Computed values

Task: estimate the ωB97M-V//ωB97X-D3(BJ) result for gaseous C2F3Cl (name: chlorotrifluoroethylene) (remark: not checked against measurements).
Answer: anion vertical detachment energy 3.07 eV

Q: What does CCSD(T)//ωB97X-D3(BJ) give for gaseous FeS2 (name: iron disulfide) (remark: not checked against measurements)?
A: The anion vertical detachment energy is 3.74 eV.

Q: What does PBE0-D3(BJ)//ωB97X-D3(BJ) give for gaseous MoO(acac) (name: (acetylacetonato)oxomolybdenum) (remark: not checked against measurements)?
A: The anion vertical detachment energy is 1.02 eV.

Q: What does ωB97M-V//ωB97X-D3(BJ) give for gaseous WO (name: tungsten monoxide) (remark: not checked against measurements; includes a large, rough spin-orbit shift)?
A: The anion vertical detachment energy is 1.12 eV.

Q: What does ωB97M-V//ωB97X-D3(BJ) give for gaseous Hacac (name: acetylacetone (enol)) (remark: not checked against measurements; more diffuse functions might bind the anion more; the ion is at best metastable)?
A: The anion vertical detachment energy is 0.01 eV.

Task: estimate the r2SCAN-D4//ωB97X-D3(BJ) result for gaseous ZnMe2(SMe2) (name: (dimethyl sulfide)dimethylzinc) (remark: not checked against measurements; the ion is at best metastable).
Answer: anion vertical detachment energy (the anion is in loosely held pieces) 3.13 eV

Q: What does r2SCAN-D4//ωB97X-D3(BJ) give for gaseous TaBr (name: tantalum monobromide) (remark: not checked against measurements)?
A: The anion vertical detachment energy is 1.46 eV.

Task: estimate the CCSD(T)//ωB97X-D3(BJ) result for gaseous MnO2 (name: manganese dioxide) (remark: not checked against measurements).
Answer: anion vertical detachment energy 2.81 eV

Task: estimate the PBE0-D3(BJ)//ωB97X-D3(BJ) result for gaseous SiH2(NHMe2) (name: (dimethylamine)dihydridosilicon) (remark: not checked against measurements; the ion is at best metastable).
Answer: anion vertical detachment energy (the anion is in loosely held pieces) 1.53 eV

Q: What does ωB97M-V//ωB97X-D3(BJ) give for gaseous Ru(dmae)2 (name: bis(2-dimethylaminoethoxo)ruthenium) (remark: not checked against measurements)?
A: The anion vertical detachment energy is 0.25 eV.

Q: What does PBE0-D3(BJ)//ωB97X-D3(BJ) give for gaseous CuCl(NMe3) (name: chloro(trimethylamine)copper) (remark: not checked against measurements; the ion is at best metastable)?
A: The anion vertical detachment energy is 0.73 eV.

Task: estimate the B2GP-PLYP-D3(BJ)//ωB97X-D3(BJ) result for gaseous MnOBr2 (name: dibromooxomanganese) (remark: not checked against measurements).
Answer: anion vertical detachment energy 4.52 eV